Simulation summary

According to B3LYP-D4/C-PCM with 12 explicit outer waters, the [NiI₂(H₂O)₄] species in an aqueous medium (octahedral, S = 1) has a ⟨d(Ni–I)⟩ of 2.869 Å, an average nickel–water bond length of 2.099 Å, a nHB donated to outer-shell waters of 6 and a number of H-bonds accepted by the solute from the outer waters of 8.